an isolated pair of neutral P and W atoms, lowest electronic state found, classical scattering by the repulsive part of the potential, P striking W at rest, by laboratory energy
functional: scalar-relativistic r²SCAN
remark: not checked against measurements
nuclear stopping cross section (at 117 eV): 115 eV Å²
nuclear stopping cross section (at 351 eV): 213 eV Å²
nuclear stopping cross section (at 1168 eV): 372 eV Å²
nuclear stopping cross section (at 3505 eV): 572 eV Å²

isolated neutral Ne–Ca diatomic system, lowest-lying state found, classical elastic scattering, repulsive part of the interaction, Ne initially at rest, vs. Ca lab kinetic energy
functional: scalar-relativistic r²SCAN
remark: not checked against measurements
nuclear stopping cross section (at 299 eV): 348 eV Å²
nuclear stopping cross section (at 896 eV): 552 eV Å²
nuclear stopping cross section (at 2986 eV): 866 eV Å²
nuclear stopping cross section (at 8958 eV): 1060 eV Å²

isolated neutral Ag–Os diatomic system, lowest-lying state found, classical elastic scattering, repulsive part of the interaction, Os initially at rest, vs. Ag lab kinetic energy
functional: scalar-relativistic r²SCAN
remark: not checked against measurements
nuclear stopping cross section (at 157 eV): 376 eV Å²
nuclear stopping cross section (at 470 eV): 743 eV Å²
nuclear stopping cross section (at 1567 eV): 1470 eV Å²
nuclear stopping cross section (at 4701 eV): 2500 eV Å²

isolated neutral He–B diatomic system, lowest-lying state found, classical elastic scattering, repulsive part of the interaction, B initially at rest, vs. He lab kinetic energy
functional: scalar-relativistic r²SCAN
remark: not checked against measurements
nuclear stopping cross section (at 137 eV): 30.6 eV Å²
nuclear stopping cross section (at 411 eV): 35.9 eV Å²
nuclear stopping cross section (at 1370 eV): 29.6 eV Å²